Computed values

SrAl4O7 [Pmn21, orthorhombic]; DFT-r2SCAN; electron effective mass m*: 0.44 m_0
Ca2AuZnN [P21/m, monoclinic]; DFT-r2SCAN; avg. Bader vol. (Ca): 13.7 Å^3; avg. Bader vol. (Au): 35.9 Å^3; avg. Bader vol. (Zn): 15.2 Å^3; avg. Bader vol. (N): 17.8 Å^3
EuSn3 [Pm-3m, cubic]; DFT-r2SCAN; reflectance (λ = 450 nm): 75 %; reflectance (λ = 550 nm): 79 %; reflectance (λ = 633 nm): 77 %; reflectance (λ = 650 nm): 77 %
C13H15NO4 [P-1]; r2SCAN+rVV10; closest C–H contact distance: 1.08 Å; closest C–O contact distance: 1.21 Å; closest C–N contact distance: 1.29 Å; shortest C–C distance: 1.39 Å; closest O–N contact distance: 1.40 Å
Ca3Cu2In3 [C2/m, monoclinic]; DFT-r2SCAN; Re εr at 633 nm wavelength: -7.4; imaginary permittivity ε″ at 633 nm: 12
K2PtAs2Se6 [P-3, trigonal]; r2SCAN+rVV10 shifted to the HSE06 gap; refractive index extrapolated to infinite wavelength: 2.91; ion-clamped dielectric constant: 8.47; index of refraction at 589 nm: 3.47; Δn(λ → ∞): 0.490; birefringence at a wavelength of 589 nm: 0.862; direct-transition absorption onset at α = 1 × 10⁴ cm⁻¹: 1.73 eV
CaMg3In9 [C2/m, monoclinic]; DFT-r2SCAN; Ca 3d PDOS at EF (states/eV/Ca atom): 0.29; In 5s PDOS at EF (states/eV/In atom): 0.13; In 5p PDOS at EF (states/eV/In atom): 0.33
Sr5Ca2Sn3N2 [Cmmm, orthorhombic]; DFT-r2SCAN; Sn 5s electron count per atom (filled states): 1.7; occupied Sn 5s band centre relative to EF: -7.10 eV; Sn 5p electron count per atom (filled states): 3.8; occupied Sn 5p band centre relative to EF: -1.75 eV; N 2p electron count per atom (filled states): 4.9; occupied N 2p band centre relative to EF: -1.93 eV
Sc2Pd2Al [C2/c]; DFT-r2SCAN; σ_abs/V for a small spherical nanoparticle in water at λ = 400–700 nm: 23 μm²/μm³; σ_abs/V for a small spherical nanoparticle in water at λ = 700–1350 nm: 4.9 μm²/μm³
SrPtN [P4/mmm, tetragonal]; DFT-r2SCAN; closest Pt–N contact distance: 1.90 Å; closest Sr–N contact distance: 2.74 Å
BeGaVO4 [Cmcm, orthorhombic]; DFT-HSE06; calculated band-gap energy: 3.37 eV
RaFeIO6 [P312]; DFT-HSE06; calculated smallest valence-to-conduction band separation at the same k-point: 3.28 eV; calculated band gap including spin-orbit coupling: 3.23 eV